AgCd2CuLa2P4 (#8)
functional: MACE-MPA-0 (machine-learned potential)
lowest optical phonon at the zone centre (negative if imaginary): 59.29 cm⁻¹